Calculated properties

1. CdTiO3 [Pnma, No. 62]: G0W0@r2SCAN, before the exciton one-shot GW bandgap before subtracting the exciton binding energy 3.96 eV
2. β-SiC: G0W0@r2SCAN, before the exciton one-shot GW bandgap before subtracting the exciton binding energy 2.57 eV
3. (As2F2)(AsCl3)6 [P-1, No. 2]: G0W0@r2SCAN, before the exciton one-shot GW bandgap before subtracting the exciton binding energy 4.73 eV
4. Rb2WO3(TeO3) [P213]: G0W0@r2SCAN, before the exciton one-shot GW bandgap before subtracting the exciton binding energy 5.75 eV
5. Ca4CoHf5Ti5TaO28 [P1]: G0W0@r2SCAN, before the exciton one-shot GW bandgap before subtracting the exciton binding energy 3.38 eV
6. Rb3As4OBr2Cl4F7 [P1, No. 1]: G0W0@r2SCAN, before the exciton one-shot GW bandgap before subtracting the exciton binding energy 7.04 eV
7. RbBaSnNbO6 [F-43m]: G0W0@r2SCAN, before the exciton one-shot GW bandgap before subtracting the exciton binding energy 4.97 eV
8. Tl2Ta3NbO11 [C2/c, No. 15]: G0W0@r2SCAN, before the exciton one-shot GW bandgap before subtracting the exciton binding energy 3.39 eV